Computed values

GeSi₁₀C (P3m1, trigonal) | MACE-MPA-0 (machine-learned potential) | bulk modulus: 80 GPa
Al₂AsSb (P3m1, trigonal) | PET-MAD-S 1.6 (machine-learned potential) | bulk modulus: 59 GPa
L12 Ir₃Ti (Pm-3m, cubic) | GGA-PBEsol | bulk modulus: 328 GPa
W₂ZrN₃ (R32, rhombohedral) | GGA-PBEsol | bulk modulus: 353 GPa
In₃AuBa (I4mm, tetragonal) | HSE06 hybrid DFT | bulk modulus: 50 GPa
Ga₂SiS (I-42d, tetragonal) | GGA-PBEsol | bulk modulus: 69 GPa
CdBaO₂ (R-3m, rhombohedral) | PET-OMAD-S (machine-learned potential) | bulk modulus: 95 GPa
AlB₄N₅ (R3m, rhombohedral) | GGA-PBEsol | bulk modulus: 323 GPa
Mg₂PN₃ (Cmc2₁, orthorhombic) | r2SCAN meta-GGA | bulk modulus: 166 GPa
Al₃GaBSb₅ (R3m, rhombohedral) | SevenNet-l3i5 (machine-learned potential) | bulk modulus: 56 GPa
Zn₄Hg₄Se₇S (P1, triclinic) | Stillinger-Weber (force field) | bulk modulus: 61 GPa
Cs4KCuO2Se (P4/mmm) | MACE-MPA-0+D3(BJ) (machine-learned potential) | bulk modulus: 24 GPa